Computed values

compound  functional  remark  exchange rate per path with a surface atom at 25 °C [s⁻¹]  exchange rate per path with a surface atom at 100 °C [s⁻¹]  exchange rate per path with a surface atom at 250 °C [s⁻¹]  exchange rate per path with a surface atom at 400 °C [s⁻¹]
single Ag adatom on the Au(100) surface  transition-state theory on RPBE with r²SCAN+rVV10's prefactor  the same calculation in r2SCAN+rVV10 missed its lab check on barriers; the prefactor is assumed, and may be tenfold off  1.9e+07  2.1e+08  3.1e+09  1.4e+10